DFT results

| formula | system | theory | remark | IIR per cell (E ⊥ surface) [km/mol] |
|---|---|---|---|---|
| uncovered (0001) face of ruthenium | band of the antisymmetric C-H stretch of CH3 bonded to C (6 modes per cell) at the reacting site after the step SiH3(NiPr2) → SiH3* + NiPr2*, cell area 1.0 nm² | rev-vdW-DF2 | not checked against measurements; the product may have lower forms | 12 |
| (101) surface of α-cristobalite SiO2 with 4.9 Q³ silanols/nm² | band of the C-C stretch of CH3 bonded to C (mixed with the rock of CH3 bonded to C; the higher in wavenumber of 2 such; 2 modes per cell) at the reacting site after the step O-H* + Hf(OEt)4 → O-Hf(OEt)3* + EtOH, cell area 1.6 nm² | DFT (PBEsol) | not checked against measurements; the product may have lower forms | 0.1 |
| otherwise H-passivated Si(001)-(2×1) surface | band of the antisymmetric deformation of GeH3 bonded to Ge (2 modes per cell) at the reacting site after the step Ge2H6(g) → Ge2H5* + H* (at the two atoms of one dimer (bare Si and bare Ge)), cell area 2.4 nm² | r2SCAN+rVV10 | not checked against measurements; the product may have lower forms | 16 |
| hydroxylated monoclinic HfO2(-111) slab carrying 2.3 bridging and 2.3 terminal OH groups per square nanometer | band of the antisymmetric C-H stretch of CH2 bonded to two C (mixed with the antisymmetric C-H stretch of CH2 bonded to C and Si; one mode per cell) at the reacting site after the step O-H* + Si(nPr)Cl3 → O-Si(nPr)Cl2* + HCl, cell area 1.3 nm² | DFT (PBEsol) | not checked against measurements; the product may have lower forms | 0.1 |